First-principles data

Crystal	Symmetry	Functional	Unit-cell parameter a [Å]	c [Å]
Cu$_{3}$Sn	P6$_{3}$/mmc	DFT-r2SCAN	5.526	4.250